Calculated properties

Within the study of doping limits (r2SCAN, against HSE06's band edges), SnGe9 (space group I-4) is found to have a Fermi-level limit for hole doping, measured upward from the top of the valence band of -1.55 eV and a depth of the n-type pinning level below the bottom of the conduction band of -0.60 eV.

YScS3 (space group Pnma) was studied in the study of doping limits (r2SCAN+rVV10, against HSE06's band edges), where its Fermi-level limit for hole doping, measured upward from the top of the valence band equals -0.28 eV and its depth of the n-type pinning level below the bottom of the conduction band equals 0.34 eV.

Rb2ScInSe4 (space group R-3m, rhombohedral) was studied in the study of doping limits (r2SCAN, against HSE06's band edges), where its Fermi-level limit for hole doping, measured upward from the top of the valence band equals 0.24 eV, its depth of the n-type pinning level below the bottom of the conduction band equals 0.66 eV and its larger of the doping-limit offsets EC − E_lim(n) and E_lim(p) − EV equals 0.66 eV.

4H-GaAs was studied in the study of doping limits (r2SCAN, against HSE06's band edges), where its Fermi-level limit for hole doping, measured upward from the top of the valence band equals -0.89 eV and its depth of the n-type pinning level below the bottom of the conduction band equals -0.28 eV.

Within the study of doping limits (r2SCAN, against HSE06's band edges), GeSi7 (space group P63mc, hexagonal) is found to have a Fermi-level limit for hole doping, measured upward from the top of the valence band of -1.54 eV and a depth of the n-type pinning level below the bottom of the conduction band of -1.22 eV.

Within the study of doping limits (r2SCAN+rVV10, against HSE06's band edges), alpha-HgI2 is found to have a Fermi-level limit for hole doping, measured upward from the top of the valence band of 0.45 eV.

Within the study of doping limits (r2SCAN, against HSE06's band edges), KAlSe2 (space group I4/mcm, tetragonal) is found to have a Fermi-level limit for hole doping, measured upward from the top of the valence band of -0.32 eV and a depth of the n-type pinning level below the bottom of the conduction band of 1.49 eV.

Within the study of doping limits (r2SCAN+rVV10, against HSE06's band edges), Cu3TaTe4 (space group P-43m) is found to have a Fermi-level limit for hole doping, measured upward from the top of the valence band of -0.29 eV and a depth of the n-type pinning level below the bottom of the conduction band of 0.25 eV.